r2SCAN meta-GGA gives Ba3Fe4Ni2As6 in C2/m a volumetric mass density of 6.39 g/cm^3, a formation energy ΔE_cp relative to the most competing phases of 4 meV atom⁻¹, an atomisation energy per atom of 4.12 eV atom⁻¹ and a DOS(E_F) of 0.37 per eV per atom. r²SCAN+rVV10 gives Hg4O2BrF in Cc a volumetric mass density of 9.75 g/cm^3, a formation energy ΔE_cp relative to the most competing phases of 24 meV atom⁻¹ and an atomisation energy per atom of 2.05 eV atom⁻¹. r2SCAN meta-GGA predicts that EuTaO2N in Pmma has a volumetric mass density of 9.63 g/cm^3, a formation energy ΔE_cp relative to the most competing phases of 21 meV atom⁻¹, an atomisation energy per atom of 6.78 eV atom⁻¹ and a DOS(E_F) of 0.32 per eV per atom. r2SCAN meta-GGA gives AcRh2P2 in I4/mmm a volumetric mass density of 8.73 g/cm^3, an atomisation energy per atom of 5.38 eV atom⁻¹ and a DOS(E_F) of 0.66 per eV per atom. r²SCAN+D4 gives I6BrCl in P1 a volumetric mass density of 4.43 g/cm^3 and a formation energy ΔE_cp relative to the most competing phases of 43 meV atom⁻¹. r2SCAN meta-GGA predicts that ThCH in C2/m (no spin) has a volumetric mass density of 9.08 g/cm^3, an atomisation energy per atom of 5.73 eV atom⁻¹ and a DOS(E_F) of 0.435 per eV per atom. r²SCAN+rVV10 gives YCo3Ni2 in P6/mmm a volumetric mass density of 7.87 g/cm^3, a formation energy ΔE_cp relative to the most competing phases of 52 meV atom⁻¹, an atomisation energy per atom of 4.99 eV atom⁻¹ and a DOS(E_F) of 0.95 per eV per atom. r2SCAN meta-GGA gives LuOCl in P4/nmm a volumetric mass density of 7.67 g/cm^3, a formation energy ΔE_cp relative to the most competing phases of 70 meV atom⁻¹ and an atomisation energy per atom of 6.14 eV atom⁻¹. DFT (PBE) gives CoSeS in P2_13 a volumetric mass density of 6.18 g/cm^3, a formation energy ΔE_cp relative to the most competing phases of 41 meV atom⁻¹, an atomisation energy per atom of 3.87 eV atom⁻¹ and a DOS(E_F) of 0.35 per eV per atom. r²SCAN+U gives LiVMoO6 in P2 a volumetric mass density of 2.34 g/cm^3 and a formation energy ΔE_cp relative to the most competing phases of 60 meV atom⁻¹. DFT (PBE) gives HfSe2 in P63mc a volumetric mass density of 6.30 g/cm^3, a formation energy ΔE_cp relative to the most competing phases of -192 meV atom⁻¹ and an atomisation energy per atom of 5.23 eV atom⁻¹. Experiment gives HfSe2 (P-3m1) a density of 7.46 g/cm³. DFT (PBE) gives CaPd3O4 in Pm-3n a volumetric mass density of 7.14 g/cm^3, a formation energy ΔE_cp relative to the most competing phases of -92 meV atom⁻¹, an atomisation energy per atom of 4.36 eV atom⁻¹ and a DOS(E_F) of 0.15 per eV per atom. r2SCAN meta-GGA gives Zr3Rh2PtSn3 in Imm2 a volumetric mass density of 8.91 g/cm^3, a formation energy ΔE_cp relative to the most competing phases of 36 meV atom⁻¹, an atomisation energy per atom of 5.73 eV atom⁻¹ and a DOS(E_F) of 1.28 per eV per atom. r2SCAN meta-GGA predicts that ZrGeSb in P4/nmm has a volumetric mass density of 7.46 g/cm^3, an atomisation energy per atom of 4.69 eV atom⁻¹ and a DOS(E_F) of 0.32 per eV per atom. r2SCAN meta-GGA gives GdSc2B6 in P6/mmm a volumetric mass density of 5.27 g/cm^3, an atomisation energy per atom of 6.20 eV atom⁻¹ and a DOS(E_F) of 0.33 per eV per atom. r2SCAN meta-GGA gives Ra2YPaO6 in P4/mnc a volumetric mass density of 8.30 g/cm^3, a formation energy ΔE_cp relative to the most competing phases of -97 meV atom⁻¹ and an atomisation energy per atom of 6.63 eV atom⁻¹. DFT (PBE) predicts that Cs2Al2S3I2 in P-43m has a volumetric mass density of 2.74 g/cm^3, a formation energy ΔE_cp relative to the most competing phases of 30 meV atom⁻¹ and an atomisation energy per atom of 3.50 eV atom⁻¹. r²SCAN+U predicts that K2MnTeO6 in P-6m2 has a volumetric mass density of 4.50 g/cm^3 and a formation energy ΔE_cp relative to the most competing phases of 42 meV atom⁻¹. r²SCAN+rVV10 gives CsSnSbSe3 in R3m a volumetric mass density of 4.88 g/cm^3, a formation energy ΔE_cp relative to the most competing phases of 84 meV atom⁻¹ and an atomisation energy per atom of 3.17 eV atom⁻¹. r2SCAN meta-GGA predicts that cubic CsLiMoO4 has a volumetric mass density of 3.34 g/cm^3 and an atomisation energy per atom of 5.07 eV atom⁻¹. r2SCAN meta-GGA gives Tl2PtCl4 in P4/mmm a volumetric mass density of 5.74 g/cm^3, a formation energy ΔE_cp relative to the most competing phases of 5 meV atom⁻¹ and an atomisation energy per atom of 3.12 eV atom⁻¹. r²SCAN+rVV10 gives CsCu2F5 in I41md a volumetric mass density of 4.62 g/cm^3, a formation energy ΔE_cp relative to the most competing phases of 65 meV atom⁻¹ and an atomisation energy per atom of 3.81 eV atom⁻¹. r²SCAN+rVV10 predicts that Sr3GaN3 in P6_3/m has a volumetric mass density of 4.69 g/cm^3 and an atomisation energy per atom of 4.18 eV atom⁻¹. Experimentally, it has a density of 4.616 g/cm³ (hexagonal, 235 K, X-ray density). r2SCAN meta-GGA gives Ti3RhPt2Ge3 in Imm2 a volumetric mass density of 9.08 g/cm^3, an atomisation energy per atom of 5.59 eV atom⁻¹ and a DOS(E_F) of 0.839 per eV per atom.